First-principles data

We ran r2SCAN+rVV10 on KLuS₂ in R3̄m, #166 and found that its energy of formation is -2.16 eV per atom.

When GdPd₂Al₃ in P6/mmm, #191 is calculated with DFT (r2SCAN) (remark: the magnetic order is undecided), the net moment is 0.00 μB per atom.

When Al2O3: α-Al2O3 with 1 C, 1 N and 1 O added, and 2 Al removed, in charge state −1, structure 679670 is calculated with PBEsol, the energy from the start is -0.62 eV.

We ran r2SCAN+rVV10 on Ra₂TeF₂ in I4/mmm, #139 and found that its net moment is 0.00 μB per atom.

We ran DFT (r2SCAN) on a (111)-oriented surface of MgCu4Sn-type LaMgNi₄ and found that its surface energy is 1.56 J/m².

When NbCo₂B in Cmcm, #63 is calculated with DFT (r2SCAN), the shear modulus is 143 GPa and the Young's modulus is 357 GPa.

When ZrI in R-3m is calculated with optB86b-vdW, the net moment is 0.00 μB per atom.

We ran DFT (r2SCAN) on ZrAl₄ in Imma, #74 and found that its volume is 17.0 Å³ per atom.

When YUO₄ in P4/mmm, #123 is calculated with DFT (r2SCAN) (remark: the magnetic order is undecided), the net moment is 0.17 μB per atom.

We ran PBE on the −1% strained Os₃Ag/Os(0001) surface at 1000 Pa and 300 °C (remark: counted from water less hydrogen) and found that its energy of adsorbed O is -0.47 eV.

When LiTlSO₄ in P6₃, #173 is calculated with DFT (r2SCAN), the electronic permittivity by r2SCAN is 2.87.

When Ba₄Al₅ in P6₃/mmc, #194 is calculated with DFT-PBEsol, the volume is 30.5 Å³ per atom.